DFT results

monoclinic HfO2 [P21/c], As on O's site, charge 0, spin 1/2, on the O site with 3 Hf at a mean 2.08 Å, about C1 symmetry, nucleus: O with 4 Hf at 2.16 to 2.24 Å, 2.79 Å from the atom with the most spin by r2SCAN on HSE06 geometries (remark: this charge is never the stable one) -> ¹⁷O quadrupole coupling constant -0.52 MHz, spin density integrated over the atom's Voronoi cell 0.078 electrons
α-quartz SiO2 [P3221], interstitial Cu, charge +2, spin 1/2, about C1 symmetry, nucleus: O with 2 Si at 1.65 to 1.67 Å and 1 Cu at 2.26 Å, 2.26 Å from the atom with the most spin by r2SCAN on HSE06 geometries (remark: the sign means little, as η is near 1) -> ¹⁷O quadrupole coupling constant -4.31 MHz